Calculated properties

According to DD-RSH-CAM, a N substitutional on O (N_O) in NaBa3TaO6 [R-3c] (remark: further charges may be stable) has a (-/0) charge transition level above the VBM of 3.31 eV and a (-/0) charge transition level below the CBM of 3.03 eV.

At the r2SCAN with HSE06 band edges level, F on Se's site in Cu2MgSiTeSe3 [Cm] (site 2a at 0.89 0 0.74) shows a (-/+) charge transition level above the VBM of 1.08 eV and a (-/+) charge transition level below the CBM of 0.70 eV.

According to HSE06, a Ge self-interstitial (Ge_i) in α-Ga4GeO8 [C2/m] (remark: further charges may be stable) has a (2+/4+) charge transition level above the VBM of 2.28 eV, a (2+/4+) charge transition level below the CBM of 2.00 eV, a (0/2+) charge transition level above the VBM of 3.83 eV and a (0/2+) charge transition level below the CBM of 0.45 eV.

According to HSE06, Li on Cd's site in CdZn2Te3 [Cc] has a (-/0) charge transition level above the VBM of 0.06 eV and a (-/0) charge transition level below the CBM of 1.96 eV.

At the HSE06 level, a complex of a La substitutional on Hf and a vacancy on the O sublattice (La_Hf–V_O) in HfO2 [Pca2_1] shows a (+/2+) charge transition level above the VBM of 0.40 eV, a (+/2+) charge transition level below the CBM of 5.68 eV, a (0/+) charge transition level above the VBM of 3.95 eV, a (0/+) charge transition level below the CBM of 2.14 eV, a (-/0) charge transition level above the VBM of 4.61 eV and a (-/0) charge transition level below the CBM of 1.48 eV.

At the r2SCAN with HSE06 band edges level, Si on Mg's site in Ba2MgSi2O7 [P-421m] (remark: further charges may be stable) shows a (0/2+) charge transition level above the VBM of 4.71 eV and a (0/2+) charge transition level below the CBM of 1.56 eV.

According to HSE06, a C substitutional on O (C_O) in SrBe3O4 [P-62c] (2d site at (2/3, 1/3, 0.25)) (remark: further charges may be stable) has a (0/+) charge transition level above the VBM of 2.20 eV, a (0/+) charge transition level below the CBM of 3.53 eV, a (-/0) charge transition level above the VBM of 3.95 eV, a (-/0) charge transition level below the CBM of 1.77 eV, a (2-/-) charge transition level above the VBM of 4.96 eV and a (2-/-) charge transition level below the CBM of 0.77 eV.

At the r2SCAN with HSE06 band edges level, Ho on Ag's site in AgCu2SbS4 [I-42m] (remark: further charges may be stable; 4f levels left out) shows a (0/2+) charge transition level above the VBM of 0.55 eV and a (0/2+) charge transition level below the CBM of 0.16 eV.

According to HSE06, N on the Ge site (N_Ge) in orthorhombic MgGeN2 [Pna2_1] has a (0/+) charge transition level above the VBM of 1.91 eV, a (0/+) charge transition level below the CBM of 2.24 eV, a (-/0) charge transition level above the VBM of 3.08 eV and a (-/0) charge transition level below the CBM of 1.06 eV.

According to r2SCAN with HSE06 band edges, a vacancy on the I sublattice (V_I) in Li2(OH)I [Pnma] has a (0/+) charge transition level above the VBM of 3.90 eV, a (0/+) charge transition level below the CBM of 1.55 eV, a (-/0) charge transition level above the VBM of 5.02 eV and a (-/0) charge transition level below the CBM of 0.43 eV.

At the r2SCAN+rVV10 with HSE06 band edges level, interstitial Te in In2Te2Se [Cc] shows a (+/2+) charge transition level above the VBM of 0.30 eV, a (+/2+) charge transition level below the CBM of 1.39 eV, a (0/+) charge transition level above the VBM of 0.73 eV and a (0/+) charge transition level below the CBM of 0.96 eV.

At the r2SCAN with HSE06 band edges level, a Be substitutional on B (Be_B) in Ag2GaBO4 [I-4] (remark: further charges may be stable) shows a (-/0) charge transition level above the VBM of 1.21 eV and a (-/0) charge transition level below the CBM of 0.87 eV.

At the r2SCAN with HSE06 band edges level, a Eu substitutional on Ga (Eu_Ga) in Ga4AsP3 [P-43m] shows a (-/0) charge transition level above the VBM of 0.93 eV and a (-/0) charge transition level below the CBM of 1.01 eV.

At the r2SCAN with HSE06 band edges level, Al on the Y site (Al_Y) in YAl3N4 [Cm] (remark: Its formation energy is below zero at every Fermi level, so either the crystal takes up this defect in bulk, or a competing phase that would limit it isn't listed) shows a (0/+) charge transition level above the VBM of 0.50 eV and a (0/+) charge transition level below the CBM of 3.21 eV.

According to HSE06, a vacancy on the Hf sublattice (v_Hf) in cubic HfV2O7 [Pa-3] has a (0/+) charge transition level above the VBM of 1.56 eV, a (0/+) charge transition level below the CBM of 2.59 eV, a (-/0) charge transition level above the VBM of 1.69 eV and a (-/0) charge transition level below the CBM of 2.45 eV.

According to r2SCAN with HSE06 band edges, a Cl substitutional on O (Cl_O) in M'-YTaO4 [P2/c] (on the 4g position, fractional coordinates 0.25, 0.08, 0.6) has a (0/+) charge transition level above the VBM of 4.77 eV, a (0/+) charge transition level below the CBM of 0.90 eV, a (-/0) charge transition level above the VBM of 4.92 eV and a (-/0) charge transition level below the CBM of 0.76 eV.